compound	symmetry	case	functional	remark	result	expt.
bcc W	-	substitutional gadolinium (Gd_W), 1 of 32 replaced	DFT-r2SCAN	-	spin polarisation near the Fermi level -2.13 %; net spin moment of the cell 7.026 μB; largest spin moment on one atom 7.066 μB	-
4Hb-TaSe2	P63/mmc	V substituting for Ta (site 2 of 2), 25% V	HSE06+D3(BJ)	doubtful	spin polarisation near the Fermi level 23.45 %; net spin moment of the cell 0.283 μB	-
Y3MnAl3Ge2(10-10) slab	P-62m	slab thickness = 17.9 Å	DFT-r2SCAN	not the ground state; doubtful	spin polarisation near the Fermi level -36.60 %	-
FeNi6(10-11) slab	R-3	slab thickness = 4.1 Å	HLE17	doubtful	spin polarisation near the Fermi level -78.79 %	-
Nb2WVS8	Pmm2	neutral niobium-site vacancy (v_Nb) (site 2 of 2), calculated in a cell of 24 atoms	HSE06+D3(BJ)	doubtful: the cell, or its vacuum, may be too small for this result	spin polarisation near the Fermi level -21.28 %	-
WFe2Al	P4/mmm	indium replacing aluminum (In_Al), 1 of 8 replaced	DFT-r2SCAN	doubtful	spin polarisation near the Fermi level -0.27 %; net spin moment of the cell 0.818 μB; largest spin moment on one atom 2.254 μB	-
CeRh2Ge2	I4/mmm	-	DFT-r2SCAN	doubtful	spin polarisation near the Fermi level 31.57 %; largest spin moment on one atom 0.801 μB	ordered moment = 2.15 μB (for Ce)
MnCu2Ga	Fm-3m	(110) surface, 8.3 Å film	BEEF-vdW	doubtful	spin polarisation near the Fermi level -20.20 %	-
Mn2FePtNi2(110) slab	P4mm	slab thickness = 5.8 Å	DFT-PBEsol	doubtful	spin polarisation near the Fermi level -21.78 %	-
L12 TiPt3	Pm-3m	ruthenium replacing titanium (Ru_Ti), 1 of 8 replaced	DFT-r2SCAN	-	spin polarisation near the Fermi level -13.73 %; net spin moment of the cell 4.498 μB; largest spin moment on one atom 2.630 μB	-
VPd3Au12	P4/mmm	neutral antisite vanadium on the gold sublattice (site 2 of 5), calculated in a cell of 32 atoms	DFT-PBEsol	-	spin polarisation near the Fermi level 32.49 %; net spin moment of the cell 7.771 μB; largest spin moment on one atom 2.271 μB	-
CeAgCd2(110) slab	Fm-3m	slab thickness = 5.0 Å	DFT-PBEsol	-	spin polarisation near the Fermi level 78.06 %; largest spin moment on one atom 0.966 μB	-
NiAl2O4	I41/amd	-	DFT-r2SCAN	-	spin polarisation near the Fermi level -100 %; largest spin moment on one atom 1.642 μB	-
Co5Cu2(100) slab	Immm	slab thickness = 4.9 Å	DFT-r2SCAN	doubtful	spin polarisation near the Fermi level -60.85 %	-
Fe5PtPdNi3(110) slab	P4mm	slab thickness = 5.5 Å	DFT-r2SCAN	doubtful	spin polarisation near the Fermi level -63.91 %	-
MnNiSn	F-43m	aluminum replacing nickel (Al_Ni), 1 of 8 replaced	DFT (LDA)	-	spin polarisation near the Fermi level 10.32 %; net spin moment of the cell 28.14 μB; largest spin moment on one atom 3.739 μB	-
YFe2BSi	I4mm	(100) surface, 3.7 Å film	DFT-HSE06	doubtful	spin polarisation near the Fermi level -20.11 %	-
CuAu-type NiPt	-	cadmium replacing platinum (Cd_Pt), with 12.5% cadmium	vdW-DF-cx	doubtful	spin polarisation near the Fermi level -32.21 %; net spin moment of the cell 6.276 μB; largest spin moment on one atom 0.562 μB	-
DyAgPb	P6_3mc	-	DFT-PBEsol	-	spin polarisation near the Fermi level -89.61 %; largest spin moment on one atom 4.676 μB	-
HfCo5	F-43m	neutral Co vacancy (16-fold site), 24-atom cell	DFT-HSE06	doubtful: the run may have ended in a false, metastable or unconverged electronic or spin state	spin polarisation near the Fermi level -4.94 %; net spin moment of the cell 29.02 μB; largest spin moment on one atom 1.908 μB	-
EuCdSn(10-10) slab	P6_3mc	slab thickness = 8.5 Å	DFT-HSE06	-	spin polarisation near the Fermi level 35.41 %; largest spin moment on one atom 7.075 μB	-
YHfCo4	F-43m	lanthanum replacing yttrium (La_Y), 1 of 4 replaced	DFT-r2SCAN	-	spin polarisation near the Fermi level -36.27 %	-
MnPt2Zn8(010) slab	Immm	slab thickness = 10.5 Å	r2SCAN+rVV10	not the ground state; doubtful	spin polarisation near the Fermi level -3.22 %	-
PtNiCu2	I-4m2	cobalt replacing copper (Co_Cu) (site 1 of 2), with 25% cobalt	DFT-HSE06	-	spin polarisation near the Fermi level -33.87 %; net spin moment of the cell 4.332 μB; largest spin moment on one atom 2.340 μB	-
LaIrO4	P2_1/c	rhodium replacing iridium (Rh_Ir), 1 of 4 replaced	DFT-r2SCAN	doubtful: the average over energy may be far from the value at the Fermi level itself, and can even change the other way	spin polarisation near the Fermi level -14.04 %	-
Zr2Co12P7	P-6	-	BEEF-vdW	doubtful: the average over energy may be far from the value at the Fermi level itself, and can even change the other way	spin polarisation near the Fermi level -16.61 %	-
NiAgCu4(10-10) slab	P-3m1	slab thickness = 6.7 Å	DFT-HSE06	-	spin polarisation near the Fermi level -7.05 %; largest spin moment on one atom 0.900 μB	-
AuIn2	Fm-3m	Gd substituting for In, 1 in 16	DFT-r2SCAN	-	spin polarisation near the Fermi level 1.78 %; net spin moment of the cell 7.52 μB; largest spin moment on one atom 7.168 μB	-
FeZn2(110) slab	Cmcm	slab thickness = 10.2 Å	DFT-HSE06	doubtful	spin polarisation near the Fermi level -24.47 %	-
PtPd3Ni4	C2/m	gold replacing palladium (Au_Pd) (next to 8 Ni and 4 Pd), 1 of 12 replaced	BEEF-vdW	doubtful: the average over energy may be far from the value at the Fermi level itself, and can even change the other way	spin polarisation near the Fermi level -57.00 %	-
Co3Ag2Cu3	Cm	-	DFT-HSE06	doubtful: the cells may be in different spin or electronic states, so their differences needn't come from the stated change	spin polarisation near the Fermi level -29.23 %; largest spin moment on one atom 2.245 μB	-
Co6BSn2(111) slab	Fm-3m	slab thickness = 4.3 Å	DFT-HSE06	doubtful	spin polarisation near the Fermi level 42.09 %	-